crystal; space group; case; functional; result
TaNi; Pmma; -; r²SCAN+rVV10; mean atomic volume 14 Å³/atom
Hf2Nb2C2SeS; P-6m2; 1 + 1 superlattice; RPA@r²SCAN; formation enthalpy -1.1 eV per atom